Simulation summary

Q: What does DFT (r2SCAN) give for IrFeTi2Sb2 [R3m, No. 160]?
A: The bulk modulus is 131 GPa.

Experiment gives NiS (R3m) a formation enthalpy of -82 kJ/mol (millerite, 298.15 K).
Task: estimate the DFT (r2SCAN) result for millerite (NiS) [R3m, No. 160].
Answer: energy of formation -0.46 eV per atom

Task: estimate the DD-RSH-CAM with spin-orbit coupling result for GaAl4Sb5 [Imm2].
Answer: computed excess of the least direct gap over the band gap by DD-RSH-CAM 0.29 eV

Q: What does r²SCAN+D4 give for Li2TeI6 [R-3, No. 148]?
A: The shear modulus is 8 GPa and the Young's modulus is 20 GPa.

Task: estimate the DFT (r2SCAN) result for the InZr3C (100) surface [Pm-3m, No. 221].
Answer: surface energy 1.71 J/m²

Task: estimate the DFT (r2SCAN) result for Rh3Ni3MgP4 [P-6m2, No. 187].
Answer: density 7.49 g/cm³, energy above competing phases 34 meV/atom, cohesive energy 4.83 eV/atom and states at Fermi level 0.39 per eV per atom

When Tl2GeS3 (P-1) is measured, the band gap is 2.3 eV.
Task: estimate the DD-r²SCANH with spin-orbit coupling result for Tl2GeS3 [P-1, No. 2].
Answer: computed band gap 2.69 eV

Task: estimate the DFT (r2SCAN) result for ordered Zr0.25Ti0.75N [R-3m, No. 166].
Answer: net moment 0.00 μB per atom

Task: estimate the r²SCAN+rVV10 result for Mg3AgSe4 [Pm-3m, No. 221].
Answer: net moment 0.00 μB per atom

Task: estimate the DFT (r2SCAN) result for PtCo4 [I4/m, No. 87].
Answer: volume 11.9 Å³ per atom

Task: estimate the DFT-PBEsol result for the InHo (221) surface [Pm-3m, No. 221].
Answer: work function 3.65 eV

Task: estimate the DFT (r2SCAN) result for IrCeSi2 [Cmcm, No. 63].
Answer: density 8.68 g/cm³, energy above competing phases 8 meV/atom, cohesive energy 6.11 eV/atom and states at Fermi level 0.90 per eV per atom